Simulation summary

Crystal  Space group  System  Functional  Average electron effective mass [m_e]
AlGa$_{3}$O$_{6}$  #8  biaxial ε$_{∥}$ = +1.6%, (001) plane  DFT (PBEsol)  0.26
TaLi$_{5}$O$_{5}$  #12  -1.6% strain applied along the [100] axis  DFT (PBE)  0.96